zinc-blende GaAs in F-43m, interstitial vanadium (V, which isn't a vacancy), in the lowest form on its migration path; HSE06 (remark: the same calculation in r2SCAN missed its lab check); principal value of the isotropic elastic dipole tensor, P, for q = +2 and E<sub>F</sub> = E<sub>VBM</sub> (positive = expansive): 5.9 eV
MgO in Fm-3m, Sc on Mg's site next to interstitial H, in its lowest form at each charge; HSE06 (remark: not checked against measurements); elastic dipole P at charge 0, with P<sub>ij</sub> = P δ<sub>ij</sub> (positive for expansion of the host): 11.7 eV
zinc-blende SZn in F-43m, Be<sub>i</sub>, in the lowest form on its migration path; r2SCAN (remark: not checked against measurements); principal value of the isotropic elastic dipole tensor, P, for q = +2 and E<sub>F</sub> = E<sub>VBM</sub> (positive = expansive): 8.8 eV
zinc-blende GaP in F-43m, Mg on Ga's site, in its lowest form at each charge; r2SCAN (remark: not checked against measurements); principal value of the isotropic elastic dipole tensor, P, for q = -1 and E<sub>F</sub> = E<sub>VBM</sub> (positive = expansive): 3.8 eV
diamond-cubic Ge in Fd-3m, P on Ge's site next to Sn on Ge's site, in its lowest form at each charge; HSE06; principal value of the isotropic elastic dipole tensor, P, for q = +1 and E<sub>F</sub> = E<sub>VBM</sub> (positive = expansive): 3.1 eV
cubic AsB in F-43m, Ge<sub>B</sub>, in its lowest form at each charge; r2SCAN (remark: not checked against measurements); principal value of the isotropic elastic dipole tensor, P, for q = +1 and E<sub>F</sub> = E<sub>VBM</sub> (positive = expansive): 14.4 eV
bcc Fe in Im-3m, Nb<sub>Fe</sub>; PBEsol (remark: the same calculation in RPBE missed its lab check); elastic dipole P, with P<sub>ij</sub> = P δ<sub>ij</sub> (positive for expansion of the host): 10.3 eV
zinc-blende InP, Ag<sub>In</sub>, in its lowest form at each charge; DD-r2SCAN; principal value of the isotropic elastic dipole tensor, P, for q = -2 and E<sub>F</sub> = E<sub>VBM</sub> (positive = expansive): -1.7 eV
cubic GaSb, Si<sub>Sb</sub>, in its lowest form at each charge; DD-r2SCAN (remark: not checked against measurements); principal value of the isotropic elastic dipole tensor, P, for q = -1 and E<sub>F</sub> = E<sub>VBM</sub> (positive = expansive): -5.6 eV
zinc-blende AlAs in F-43m, Ga on Al's site next to a vacancy of Al, in the lowest form on its migration path; r2SCAN (remark: a rival form or path lies close; not checked against measurements); principal value of the isotropic elastic dipole tensor, P, for q = -3 and E<sub>F</sub> = E<sub>VBM</sub> (positive = expansive): -4.0 eV